Ag2CdZn3Ga2S8 (P1), -3% [010] uniaxial strain; r2SCAN meta-GGA; longest center-to-vertex distance in the Cd coordination polyhedron 2.534 Å; average strain perpendicular to the loading direction 0.977 %
Ru6Cd5P (Immm); r2SCAN meta-GGA; longest center-to-vertex distance in the Cd coordination polyhedron 3.356 Å